Calculated properties

Within optB88-vdW//rev-vdW-DF2, the reaction HCOOH* → HCO* + OH* on Ru(0001) precovered with 1.9 (EtCp) per nm² (supercell area of 1.59 nm²) (remark: the same calculation in rev-vdW-DF2 missed its lab check on clean surfaces' barriers; an adsorbed state may be short-lived) is found to have a reverse activation energy relative to the separately adsorbed products of 0.59 eV.
Within RPBE//rev-vdW-DF2, CO2(ads) → CO(ads) + O(ads) on Ir(111) at an O precoverage of 5.8 nm⁻² (supercell area of 1.03 nm²) (remark: the barrier may be too high, as the path starts above the reactants' lowest state) is found to have a reverse activation energy relative to the separately adsorbed products of 1.15 eV, an energy of the activated complex relative to the reactant in the gas phase of 1.51 eV and a coverage-induced shift of the transition-state energy from its clean-surface value, both relative to the gas phase of 0.42 eV.
Within rev-vdW-DF2, H2* dissociation to 2 H* on acac/Rh(111) at 1.3 acac/nm² (1.57 nm² cell, acac: acetylacetonate) (remark: this method missed its lab check on clean surfaces' barriers) is found to have a reverse activation energy relative to the separately adsorbed products of 0.59 eV and an energy of the activated complex relative to the reactant in the gas phase of -0.43 eV.
Within rev-vdW-DF2, the elementary step MoO2Cl2* → MoO2Cl* + Cl* on the Si termination of tetragonal MoSi2(112) at 12.1 nm⁻² O precoverage (supercell area of 1.24 nm²) (remark: this method missed its lab check on clean surfaces' barriers; the surface itself rearranges; the layer rearranges into a higher form than its reference, and a lower one may exist; the layer has a lower arrangement that the search missed; the saddle has no imaginary mode on a rigid slab; may include a further rebuilding of the surface; DFT didn't follow the whole path) is found to have a reverse activation energy relative to the separately adsorbed products of 2.01 eV.
the elementary step Al(CH3)2Cl* → Al(CH3)2* + Cl* on the Al-terminated (001) surface of θ-phase CuAl2 at a preadsorbed Cu coverage of 21.9 nm⁻² (supercell area of 1.46 nm²) was studied in RPBE//rev-vdW-DF2 (remark: the surface itself rearranges; the layer rearranges into a lower form than its reference; an adsorbed state may be short-lived; the layer has a lower arrangement that the search missed; the barrier may be too high, as the path starts above the reactants' lowest state; counts from the reactant's rearranged layer; the top may be too high, as its layer is in a higher form than the reactant's; the layer is metastable), where its reverse activation energy relative to the separately adsorbed products equals 1.30 eV.
the reaction C2H2* → CHC* + H* on Al/Ni-terminated NiAl(110) precovered with 12.8 Al per nm² (0.94 nm² cell) was studied in r²SCAN+rVV10//rev-vdW-DF2 (remark: the same calculation in rev-vdW-DF2 missed its lab check on clean surfaces' barriers; an adsorbed state may be short-lived; the barrier may be too high, as the path starts above the reactants' lowest state), where its reverse activation energy relative to the separately adsorbed products equals 0.67 eV.
Within rev-vdW-DF2, the reaction NH3* + F* → NH2* + HF* on Mo(321) precovered with 7.2 F per nm² (1.11 nm² cell) (remark: this method missed its lab check on clean surfaces' barriers; an adsorbed state may be short-lived) is found to have a reverse activation energy relative to the separately adsorbed products of 0.39 eV.
the reaction HBr* → Br* + H* on Si-terminated C54-TiSi2(111) precovered with 8.8 Br per nm² (1.36 nm² cell) was studied in rev-vdW-DF2 (remark: this method missed its lab check on clean surfaces' barriers; the surface itself rearranges; the layer has a lower arrangement that the search missed; the layer rearranges into a higher form than its reference, and a lower one may exist; the search may have missed a lower arrangement of the layer; may include a further rebuilding of the surface; the layer is metastable), where its reverse activation energy relative to the separately adsorbed products equals 2.07 eV.
Within RPBE//rev-vdW-DF2, the reaction HCl* → Cl* + H* on Al/Sc-terminated Al3Sc(111) precovered with 8.6 Cl per nm² (supercell area of 1.16 nm²) is found to have a reverse activation energy relative to the separately adsorbed products of 1.49 eV and an energy of the activated complex relative to the reactant in the gas phase of 0.87 eV.
the reaction Si2H6* → 2 SiH3* on Si-terminated CoSi2(111) precovered with 3.6 CO per nm² (supercell area of 1.12 nm²) was studied in RPBE//rev-vdW-DF2, where its reverse activation energy relative to the separately adsorbed products equals 1.92 eV, its energy of the activated complex relative to the reactant in the gas phase equals 1.70 eV and its coverage-induced shift of the transition-state energy from its clean-surface value, both relative to the gas phase equals 0.52 eV.
Within rev-vdW-DF2, the reaction HCl* → Cl* + H* on Co/Si-terminated CoSi(100) precovered with 8.5 Cl per nm² (supercell area of 1.17 nm²) (remark: this method missed its lab check on clean surfaces' barriers; the surface itself rearranges; the layer rearranges into a higher form than its reference, and a lower one may exist) is found to have a reverse activation energy relative to the separately adsorbed products of 0.44 eV.